DFT results

AM05 predicts that Sr4GeSI2 (space group P2/m, monoclinic) (remark: doubtful: the gap is so narrow that the bands may be crossed or inverted) has a calculated band gap E_g of 0.11 eV.

r²SCAN predicts that ordered Ba1.5Sr0.5Ag2Te3 (space group Cm, monoclinic) (remark: without LO-TO splitting) has a highest-frequency Γ mode without LO–TO splitting of 140 1/cm.

GLLB-SC predicts that ordered In0.5Ga0.5P0.5As0.5 (space group Pmm2, orthorhombic) (-3.6% [001] uniaxial strain) has a calculated smallest direct gap of 0.977 eV.

rev-vdW-DF2 predicts that YTiZr (space group P3m1, trigonal) has a density of states within about 0.2 eV of the Fermi energy of 1.670 states/eV per atom and an average electron speed at the Fermi level of 2.469 10⁵ m/s.

SevenNet-l3i5 (machine-learned potential) gives NaAlSnS4 (space group I-4, tetragonal) a lowest q = 0 optical phonon frequency ν_opt (minus sign if imaginary) of 83.68 1/cm.

r²SCAN predicts that AuCu4In2Sn (space group Pmm2, orthorhombic) has a calculated band gap E_g of 0.00 eV.

GGA-PBEsol predicts that PdZn3 (space group Cmcm, orthorhombic) has a resistivity ρ at 300 K of 10.1 micro-ohm cm.

GGA-PBEsol predicts that KGeF3 (space group P2_1/m, monoclinic) has a direction-averaged optical dielectric constant of 2.503 and a polarization-averaged long-wavelength refractive index of 1.582.